Calculated properties

Q: What does r2SCAN meta-GGA give for AlBNP (11-20) (P3m1) (film thickness 7.9 Å)?
A: The VBM depth below vacuum is 5.32 eV.

Task: estimate the DFT (PBEsol) result for NaScHgCd (110) (P4mm) (film thickness 4.9 Å).
Answer: nearest-neighbor distance averaged over all atoms 2.925 Å, height difference between the highest and lowest nuclei in the film 4.172 Å and minimum atomic pair distance r_min 2.835 Å

Q: What does SCAN give for a neutral selenium-on-sulfur antisite in a sheet of B6C3SeS2 (36-site supercell) (remark: doubtful)?
A: The VBM depth below vacuum is 4.71 eV.

Task: estimate the HSE06@PBE result for HfO2 (P-3m1).
Answer: calculated lowest direct band-gap energy E_dir 6.757 eV
Experiment gives HfO2 (phase not stated) a smallest direct gap of 5.9 eV.

Task: estimate the PET-MAD-S 1.6 (machine-learned potential) result for a neutral Sr vacancy (14-fold site) in Sr3Zr3Mg2 (P-4m2) (32-atom cell, from the pure elements).
Answer: energy of formation 0.40 eV

Task: estimate the PBE+D3(BJ) result for GaInN2 (11-20) (R-3m) (film thickness 6.3 Å).
Answer: vacuum work function 4.53 eV

Q: What does r2SCAN meta-GGA give for neutral nitrogen at an interstitial site in Cd2Al3CrS8 (R-3m) (28-site supercell)?
A: The total spin magnetic moment of the cell is 5 Bohr magnetons and the largest local spin magnetic moment μ_spin is 2.711 Bohr magnetons.

Task: estimate the PET-OMat-S (machine-learned potential) result for a neutral titanium-on-tin antisite in TiSn2Se6 (R-3) (36-site supercell, all Δμ = 0 relative to the elemental phases) (remark: doubtful: it includes the strain energy of another functional's geometry).
Answer: energy of formation -2.43 eV

Task: estimate the PBE+D3(BJ) result for Hf2SSe2Te (Pm).
Answer: average interlayer distance d 6.295 Å

Q: What does DFT (PBE) give for a neutral vacancy in Cu (27-site supercell, all Δμ = 0 relative to the elemental phases)?
A: The energy of formation is 0.97 eV.
When Cu (fcc, Fm-3m) is measured, the vacancy formation energy is 1.17 eV (differential dilatometry).

Q: What does WC give for Nb substituting for W in WIrO4 (P-421m) (25% Nb)?
A: The density of states within about 0.4 eV of the Fermi energy is 0.410 states/eV per atom.

Task: estimate the DFT (PBE) result for PbSbAsO6 (P312).
Answer: volumetric mass density 6.472 g/cc, nearest-neighbor distance averaged over all atoms 1.977 Å, a-axis length 5.186 Å, lattice parameter c 5.505 Å, mean Sb–neighbor distance (6 nearest neighbors) 2.017 Å and mean As–neighbor distance (6 nearest neighbors) 1.884 Å

Q: What does DFT (PBEsol) give for chlorine incorporated on the sulfur sublattice in Cu2S (I41/amd) (+0.75% biaxial strain in the (001) plane, 1/8 doping)?
A: The substitutional energy is 1.07 eV.

Q: What does r2SCAN meta-GGA give for a neutral missing rubidium atom in CsRb3H4 (Pm-3m) (32-site supercell) (remark: doubtful: the moment doesn't fit the electron count, so bands are partly filled on this k-mesh)?
A: The total spin magnetic moment of the cell is 0.733 Bohr magnetons and the largest local spin magnetic moment μ_spin is 0.110 Bohr magnetons.

Task: estimate the DFT-LDA result for MoW2Sn6 (C222).
Answer: volumetric mass density 11.58 g/cc, nearest-neighbor distance averaged over all atoms 2.861 Å, a-axis length 5.139 Å, b-axis lattice constant 8.904 Å, lattice parameter c 7.369 Å and mean Mo–neighbor distance (10 nearest neighbors) 2.925 Å

Task: estimate the DFT (PBEsol) result for SrMn2P2 (P-3m1).
Answer: calculated Eg 0.00 eV